According to rev-vdW-DF2, the reaction Sc(N(CH3)2)3* → Sc(N(CH3)2)2* + N(CH3)2* on Al/Sc-terminated Al3Sc(111) precovered with 10.3 H per nm² (cell cross-section 2.03 nm^2) has a Sc-N bond length in the transition state (breaking bond) of 3.26 angstrom, a magnitude of the TS imaginary frequency with the slab atoms held fixed of 40 1/cm, a net charge on the adsorbate at the saddle point (Bader partitioning) of -0.33 e and a ZPVE correction to the forward barrier height of 0.00 eV.